Crystal & Space group & Theory & Magnetic moment [μB/atom] \\
\hline
SnF$_{2}$ (stannous fluoride) & P4/mbm & r2SCAN+rVV10 & 0.0 \\
CrCuF$_{6}$ & P$\bar{1}$ & HSE06 & 0.4 \\
BeThC & P6$_{3}$/mmc & r2SCAN+rVV10 & 0.0 \\
CaZnNI & P63mc & r2SCAN & 0.0 \\
CrNbO$_{4}$ (chromium niobate) & Cmmm & r2SCAN & 0.0 \\
PtMg$_{5}$Y & P4/mmm & PBEsol & 0.0 \\
AgSeF$_{5}$ & Fmm2 & rev-vdW-DF2 & 0.0 \\
LiLaW2O8 & P1 & r2SCAN & 0.0 \\
Sc$_{3}$Sb & Pm$\bar{3}$m & r2SCAN & 0.8 \\
ZnPt$_{2}$Ge$_{2}$ & P$\bar{3}$m1 & r2SCAN & 0.0 \\
Cs$_{2}$HfF$_{6}$ (cesium hexafluorohafnate) & P$\bar{3}$m1 & r2SCAN & 0.0 \\
CdBaBO$_{3}$ & R$\bar{3}$m & HSE06+D3 & 0.0 \\